Calculated properties

r2SCAN meta-GGA gives O3PbRb2 (Cmc2_1, orthorhombic) a r²SCAN bandgap excluding SOC of 1.89 eV.
r2SCAN meta-GGA gives C17H14Cl2O3 (P-1, triclinic) a r²SCAN bandgap excluding SOC of 2.08 eV.
r2SCAN meta-GGA predicts that Sr10(AsO4)6S (P-3) has a r²SCAN bandgap excluding SOC of 3.37 eV.
r2SCAN meta-GGA gives Br4OsY4 (C2/c, monoclinic) a r²SCAN bandgap excluding SOC of 0.91 eV.